At the r²SCAN+rVV10 level, MoCl5 adsorbed on bare TiSi₂ (C54) (001) (1.57 nm² supercell) (remark: not checked against measurements; the slab has a lower form) shows an E_ads of the molecule (negative = bound) of -7.48 eV. At the r²SCAN+rVV10 level, TaCl5 adsorbed on a full inhibitor layer of butanethiol (bound by BuSH → C4H9S* + ½ H2; 6.1 per nm²) on bare Cu(111) surface (1.48 nm² supercell) (remark: not checked against measurements) shows an E_ads of the molecule (negative = bound) of -0.52 eV.